Calculated properties

- potassium indium sulfide KInS (#63), (001) surface, 6.0 Å film: HISS (remark: doubtful: it includes the strain energy of another functional's geometry) surface energy 0.2 J m⁻²
- Nb2VAu2 intermetallic (#139), (001) surface, 15.2 Å film: DFT (r2SCAN) mean nearest-neighbour (NN) spacing 2.778 Å, distance between the top and bottom atomic planes of the slab 13.77 Å, smallest interatomic separation 2.740 Å